DFT results

PBEsol + Landauer transport predicts that Mn substituting for Ni at the (101) twin boundary in MnP-type NiSi (1.98 solute atoms per nm²) (remark: the same calculation in r2SCAN missed its lab check on pure metals' clean boundaries; a lower structure may exist; the solute hardly binds there; the solute's site lies off the boundary plane; the functionals differ widely on the added resistance; what a magnetic solute adds depends strongly on the functional; may not be converged) has a spin-up RA product of 2.94 fΩ m² and a spin-down RA product of 4.59 fΩ m². r2SCAN+rVV10//rev-vdW-DF2 gives Rh(CH2CHCH2) adsorbed on Si-terminated MnP-type RhSi(011) (axes b < a < c) precovered with 6.3 Cl per nm² (1.58 nm² cell) (remark: the same calculation in rev-vdW-DF2 missed its lab check on clean surfaces) a formation energy referenced to solid Rh and gas-phase CH₄ and H₂ of 2.47 eV and a coverage-induced change in adsorption energy from the clean surface (positive if weaker) of 0.18 eV. hybrid DFT (HSE06) gives an interstitial O atom near the interface of a HfO₂ layer on Si(001) (0.7 Å into the Si from interface 1, the upper (001) face of Si against HfO2, bonded to 2 Hf + 1 Si at charge 0, bonded to 3 Hf at charge -2) (remark: one site in one model; one charge is only metastable; includes a wider rearrangement of the stack; the defect moves or rebonds away from this site; not converged with the cell's size; its depth differs with its charge; this method missed its lab check) an E(0/-2) − EV, with EV of Si of 1.56 eV, an Ec − E(0/-2), Si of -0.43 eV, a thermodynamic charge-state transition energy (0/-2) measured from the valence band top of amorphous HfO₂ of 3.77 eV and a separation between the amorphous HfO₂ conduction-band edge and the 0/-2 trap level, EC − Et of 1.78 eV. r2SCAN + one-dimensional multiphonon theory with HSE06 coupling gives a substitutional Re impurity at the Al site in α-alumina (spin magnetic moments of 2 and 3 μB in charge states +2 and +1, respectively) (remark: depends on where the coupling is taken; such values missed their lab check badly, and real capture can be far faster) a direct multiphonon hole capture cross-section at 300 K, charge state +1 of 2.6e-19 cm².